First-principles data

crystal	theory	remark	ideal work of separation [J/m2]
bcc Mo(111) on a rhombohedral Bi2Te3(0001) substrate	r2SCAN+rVV10	this method failed a lab check: work of separation	2.09